Computed values

According to HSE06 hybrid DFT, LiBe2(BO3)F2 (P21) has a calculated smallest valence-to-conduction band separation at the same k-point of 7.98 eV.
According to r²SCAN+rVV10, NiAs-type TiAs has a magnetic moment per atom of 0.00 μB/atom.
At the r2SCAN meta-GGA level, YCoN2 (I-42d, No. 122) shows a maximum local magnetic moment of 1.46 Bohr magnetons, a volume magnetization μ0M of 0.00 T, an abs((N_↑ − N_↓)/(N_↑ + N_↓)) at EF of 0.0 % and a FM stabilisation energy against the most favourable competing order of -108.5 meV per magnetic atom.
According to DFT (PBE), Cs2RbMnF6 (P4/mnc, No. 128) has a maximum local magnetic moment of 3.19 Bohr magnetons, a volume magnetization μ0M of 0.23 T and a FM stabilisation energy against the most favourable competing order of 0.0 meV per magnetic atom.
According to r2SCAN meta-GGA, Nb2IrZn3 (P63/mmc) has a magnetic moment per atom of 0.00 μB/atom.
At the HSE06 hybrid DFT level, NaCrH4 (P2_1, No. 4) shows a maximum local magnetic moment of 2.16 Bohr magnetons, a volume magnetization μ0M of 0.00 T and a FM stabilisation energy against the most favourable competing order of -100 meV per magnetic atom.
According to r2SCAN meta-GGA, AgHgAuS2 (P2_1, No. 4) (NM calculation) has a volume of 22.0 Å³/atom.
At the r2SCAN meta-GGA level, Li7VN4 (I-42m) shows a calculated density of 2.37 g cm⁻³, an E_hull (compound itself excluded from the hull) of 30 meV per atom and an energy of cohesion of 3.80 eV per atom. As measured, Li7VN4 (fluorite superstructure, P-43n) has a density of 2.33 g/cm³ (X-ray diffraction).
At the r2SCAN meta-GGA level, Sr3Co2O5Cl2 (I4/mmm, No. 139) shows a maximum local magnetic moment of 2.52 Bohr magnetons and a volume magnetization μ0M of 0.00 T.
According to DFT (PBE), Li13Si3 (P2/m, No. 10) has a calculated band gap of 0.00 eV.
According to r²SCAN+U, Mn2TiO5 (Cc, No. 9) has a calculated density of 4.69 g cm⁻³.
At the r²SCAN+U+rVV10 level, FeThI5Br (P1, No. 1) shows a calculated density of 5.29 g cm⁻³ and an E_hull (compound itself excluded from the hull) of 36 meV per atom.
According to HSE06 hybrid DFT, CsNaTe (P4/nmm, No. 129) has a calculated smallest valence-to-conduction band separation at the same k-point of 2.89 eV.
At the r2SCAN meta-GGA level, LuRu2B2 (Fddd, No. 70) shows a calculated density of 9.53 g cm⁻³, an energy of cohesion of 6.44 eV per atom and a N(EF) of 0.24 per eV per atom.
According to r2SCAN meta-GGA, Mg3Ru8Sn5 (Pm-3m, No. 221) has a calculated density of 9.72 g cm⁻³, an energy of cohesion of 4.63 eV per atom and a N(EF) of 0.832 per eV per atom.
According to r2SCAN meta-GGA, BaCo2F6 (Pmmn) has a maximum local magnetic moment of 2.57 Bohr magnetons and a volume magnetization μ0M of 0.00 T.